Calculated properties

- iron(II) oxide [Fm-3m], on the r2SCAN+U structure: r²SCAN+U with independent particles and HSE06's gap, where absorption reaches 1 per μm (remark: by direct transitions alone, 1.04 eV above the indirect gap) calculated E_g^opt 3.26 eV